Calculated properties

[DFT-r2SCAN] sulvanite copper niobium sulfide (remark: signs depend on the cell's orientation): piezoelectric stress coefficient (e14) = -0.10 C/m²
[DFT-r2SCAN] wurtzite lanthanum nitride (remark: signs depend on the cell's orientation): piezoelectric stress coefficient (e15) = -0.12 C/m², piezoelectric stress coefficient (e31) = -0.15 C/m², piezoelectric stress coefficient (e33) = 1.99 C/m²
[DFT-r2SCAN] Cu2CdSiTeS3 (Cm) (remark: signs depend on the cell's orientation): piezoelectric stress coefficient (e31) = 0.10 C/m², piezoelectric stress coefficient (e32) = -0.14 C/m², piezoelectric stress coefficient (e33) = 0.12 C/m², piezoelectric stress coefficient (e35) = -0.06 C/m²
[DFT-r2SCAN] orthorhombic HgMgS2 (Pmc21) (remark: signs depend on the cell's orientation): piezoelectric stress coefficient (e15) = 0.32 C/m², piezoelectric stress coefficient (e24) = 0.24 C/m², piezoelectric stress coefficient (e31) = 0.36 C/m², piezoelectric stress coefficient (e32) = 0.34 C/m², piezoelectric stress coefficient (e33) = -0.50 C/m²
[r²SCAN+rVV10 and r²SCAN] orthorhombic Cd2HgSSe2 (Cmc21) (remark: signs depend on the cell's orientation): piezoelectric stress coefficient (e15) = -0.18 C/m², piezoelectric stress coefficient (e24) = -0.20 C/m², piezoelectric stress coefficient (e31) = -0.29 C/m², piezoelectric stress coefficient (e32) = -0.31 C/m², piezoelectric stress coefficient (e33) = 0.44 C/m²
[DFT-r2SCAN] Sr3Ga3NbSi2O14 (P321) (remark: signs depend on the cell's orientation): piezoelectric stress coefficient (e11) = -0.40 C/m², piezoelectric stress coefficient (e14) = 0.04 C/m²
[DFT-r2SCAN] trigonal zinc(II) sulfide (ZnS) (P3m1) (remark: signs depend on the cell's orientation): piezoelectric stress coefficient (e15) = -0.08 C/m², piezoelectric stress coefficient (e22) = 0.00 C/m², piezoelectric stress coefficient (e31) = -0.09 C/m², piezoelectric stress coefficient (e33) = 0.16 C/m²
[DFT-r2SCAN] ZnTiAs2O6 (Cm) (remark: signs depend on the cell's orientation): piezoelectric stress coefficient (e31) = -0.69 C/m², piezoelectric stress coefficient (e32) = -0.68 C/m², piezoelectric stress coefficient (e33) = -0.58 C/m², piezoelectric stress coefficient (e35) = -0.09 C/m²
[DFT-r2SCAN] CuAlSeS (I212121) (remark: signs depend on the cell's orientation): piezoelectric stress coefficient (e14) = -0.08 C/m², piezoelectric stress coefficient (e25) = -0.09 C/m², piezoelectric stress coefficient (e36) = -0.08 C/m²
[DFT-r2SCAN] triclinic AlCu4Ga3Se8 (P1) (remark: signs depend on the cell's orientation): piezoelectric stress coefficient (e21) = -0.01 C/m², piezoelectric stress coefficient (e22) = 0.01 C/m², piezoelectric stress coefficient (e23) = 0.00 C/m², piezoelectric stress coefficient (e24) = 0.01 C/m², piezoelectric stress coefficient (e25) = 0.02 C/m², piezoelectric stress coefficient (e26) = 0.01 C/m²
[DFT-r2SCAN] zincblende beryllia (remark: signs depend on the cell's orientation): piezoelectric stress coefficient (e14) = -0.05 C/m²
[r²SCAN+rVV10 and r²SCAN] rhombohedral AlCdSSb (R3m) (remark: signs depend on the cell's orientation): piezoelectric stress coefficient (e15) = 0.06 C/m², piezoelectric stress coefficient (e22) = 0.04 C/m², piezoelectric stress coefficient (e31) = -0.15 C/m², piezoelectric stress coefficient (e33) = -0.39 C/m²
[r²SCAN+U and HSE06] hexagonal CoKO9P3 (P-6c2) (remark: signs depend on the cell's orientation): piezoelectric stress coefficient (e22) = -0.05 C/m²
[r²SCAN+rVV10 and r²SCAN] monoclinic Al2As3In (Cc) (remark: signs depend on the cell's orientation): piezoelectric stress coefficient (e11) = 0.01 C/m², piezoelectric stress coefficient (e12) = -0.02 C/m², piezoelectric stress coefficient (e13) = 0.01 C/m², piezoelectric stress coefficient (e15) = 0.01 C/m², piezoelectric stress coefficient (e24) = 0.01 C/m², piezoelectric stress coefficient (e26) = -0.02 C/m²
[DFT-r2SCAN] Ag2AlAsS4 (P1) (remark: signs depend on the cell's orientation): piezoelectric stress coefficient (e11) = 0.44 C/m², piezoelectric stress coefficient (e12) = 0.42 C/m², piezoelectric stress coefficient (e13) = 0.23 C/m², piezoelectric stress coefficient (e14) = 0.11 C/m², piezoelectric stress coefficient (e15) = -0.03 C/m², piezoelectric stress coefficient (e16) = 0.07 C/m²
[r²SCAN+U and HSE06] MgCo2Mn2O8 (Imm2) (remark: signs depend on the cell's orientation): piezoelectric stress coefficient (e15) = 0.23 C/m², piezoelectric stress coefficient (e24) = -0.32 C/m², piezoelectric stress coefficient (e31) = 0.29 C/m², piezoelectric stress coefficient (e32) = -0.24 C/m², piezoelectric stress coefficient (e33) = 0.01 C/m²